Re$_2$IrGaGe$_4$ (space group P$\bar{4}$n2, tetragonal)
functional: DFT (r2SCAN)
G-modulus: 95 GPa
E-modulus: 244 GPa

SrCd$_3$O$_4$ (space group R$\bar{3}$m, rhombohedral)
functional: hybrid DFT (HSE06)
V/N: 13.9 Å³/atom

CaMg2WN4 (space group Pmn21), (010) surface
functional: DFT (r2SCAN)
E$_{vac}$ − E$_{VBM}$: 4.64 eV

CaV$_2$O$_6$ (space group P4/nbm, tetragonal), temperature: 300
functional: Boltzmann equation in PET-MAD, on a structure that the potential relaxed and DFT didn't
relative weight of the Wigner coherence term in κ$_{lat}$ at room temperature (BTE with an ML interatomic potential): 28.15 %
four-phonon scattering fraction for heat-carrying phonons at room temperature (BTE, MLIP): 16.0 %
MFP below which phonons contribute 50% of κ$_{lat}$ at room temperature (ML potential, BTE): 6.8 nm
a-axis lattice thermal conductivity at room temperature (BTE, machine-learned potential): 1.63 W/m·K
MLIP-based phonon thermal conductivity in the b direction at room temperature from Boltzmann transport theory: 1.63 W/m·K
κ$_L$ along c at room temperature (MLIP-BTE): 2.17 W/m·K

MgZnSi$_2$P$_4$ (space group P222$_1$, orthorhombic)
functional: r²SCAN+rVV10 for the defects, against the other code's G0W0 band edges
p-type limit of E$_F$ − E$_V$(G0W0): 0.87 eV
depth of the n-type pinning level below the G₀W₀ quasiparticle CBM: -0.37 eV

PbYMn$_2$Te$_8$ (space group P4mm, tetragonal)
functional: r²SCAN+rVV10
magnetic moment per atom: 0.00 μB per atom

Cu$_3$AgP$_8$ (space group Pc, monoclinic)
functional: Boltzmann equation in the hybrid HSE06
fractional contribution of the wave-like channel to κ$_{ph}$ at room temperature (BTE, HSE06 force constants): 37.00 %
HSE06 Boltzmann-transport lattice thermal conductivity anisotropy (highest/lowest direction) at room temperature: 3.07
lowest principal lattice thermal conductivity (LTC) at room temperature from an HSE06 phonon BTE calculation: 0.31 W/m·K
mean fractional phonon linewidth ⟨Γ/ω⟩ at room temperature from HSE06: 5.1 %
Tr(κ$_{ph}$)/3 at room temperature at the HSE06 level: 0.60 W/m·K

Bi$_2$Se$_2$Cl$_7$ (space group P4/n, tetragonal)
functional: r²SCAN+D4
computed band-gap energy: 1.62 eV